DFT results

When the reaction O-H* + GaCl3 → O-GaCl2* + HCl on a-HfO2 with a surface OH coverage of 6.7 per nm² (cell footprint 1.19 nm², gas pressure set to 10 Pa) is calculated with transition-state theory on optB88-vdW//r²SCAN+rVV10 (remark: r2SCAN+rVV10 missed its lab check on sticking probabilities; a lower path may exist; an upper limit; one patch of a glass that a learned potential made; the products lie above the transition state; the saddle covers only an earlier part of the step; with estimated vibrations), the log10 of the reaction probability at 250 °C is 0.0.
We ran RPBE//r²SCAN+rVV10 on H2 adsorbed on a full inhibitor layer of 1,3-dimethylimidazol-2-ylidene (bound by IMe → C5H7N2* + ½ H2; 3.4 per nm²) on bare W(110) (1.48 nm² cell) (remark: r2SCAN+rVV10 missed its lab check on layers' densities and losses) and found that its adsorption energy for molecular (undissociated) adsorption, negative if favourable is 0.01 eV.